Calculated properties

N12 gives a substitutional Sr impurity at the Ba site (Sr_Ba) in Al₂PdPtBa (Cmme, #67) (site fraction 1/6) a DOS within ~0.4 eV of EF of 0.577 states/eV per atom.

DD-r2SCANH gives a neutral H monovacancy (V_H) (site 2 of 2) in RhLi₃H₄ (Cmcm, #63) (48 atoms/cell) (remark: doubtful: the result may have an error that comes from the set-up or the analysis) a max. atomic spin moment ms of 0.210 μ_B.

DFT-PBEsol predicts that Ti4W (P21/m) has a formation energy from the elements of 0.04 eV per atom.

DFT-PBEsol predicts that Ir substituting for Rh in La7Rh3 (P63mc) (1 in 12) has a substitution energy of -0.12 eV.

DFT-PBEsol gives Cu₂Pt₃Mo (P4/mmm, #123) a DOS within ~0.2 eV of EF of 0.612 states/eV per atom, a VRH shear modulus G of 104.8 GPa, a VRH Young's modulus of 275.1 GPa, a C11 of 420.4 GPa, a C12 of 135.4 GPa and a C13 of 198.6 GPa.

DFT-r2SCAN gives a neutral Ba vacancy (13-fold site) in Ba4Ni (Fdd2) (30-atom cell, Ni-rich) an energy of formation of 1.33 eV.

DFT-PBEsol gives the (010) surface of In2Ga3PAs4 (Imm2) (10.2 Å film) a calculated band gap of 0.51 eV.

DFT-r2SCAN predicts that a substitutional N impurity at the O site (N_O) (site 1 of 2) in YLa₃O₆ (R-3, #148) (site fraction 1/24) has a substitution energy of 5.62 eV.

r2SCAN+D3(BJ) gives Li₂H₈AsPC₂O₆ (P2₁, #4) (remark: doubtful) a hole effective mass mh* harmonically averaged over directions of 5.207 mₑ.

WC predicts that a substitutional Zn impurity at the Cu site (Zn_Cu) in CuAu-ordered AlCuS₂ (site fraction 1/16) (remark: doubtful: it includes the strain energy of another functional's geometry) has a substitution energy of 0.99 eV.

DFT-r2SCAN predicts that NiRb₃F₇ (P4/mbm, #127) has a lattice constant a of 7.923 Å and a length of lattice vector c of 5.845 Å. As measured, it has a = 7.978, c = 5.857 Å (K3SiF7 type).

DFT-r2SCAN predicts that a neutral N interstitial in CaNiCuSi2 (I-4m2) (25-atom cell, from the pure elements) has an energy of formation of -0.89 eV.

DFT-r2SCAN gives the (110) face of AlMnV₄ (P4/mmm, #123) (6.3-Å-thick slab) (remark: doubtful) a magnetic moment per atom of 0.40 Bohr magnetons per atom.

DFT-r2SCAN gives InZn₃Pt₄Sr₂ (P-4m2, #115) a DOS within ~0.4 eV of EF of 0.339 states/eV per atom.

r2SCAN+SOC gives neutral Ga on the As site (Ga_As) in Ga₄N₂AsSb (P-4m2, #115) (relative to the pure elements, supercell of 32 atoms) (remark: doubtful: it includes the strain energy of another functional's geometry) an energy of formation of 1.38 eV.

DFT-r2SCAN predicts that Ag substituting for Mg in SrMgCu2Si2 (P-3m1) (1 in 4) has a DOS within ~0.4 eV of EF of 0.391 states/eV per atom.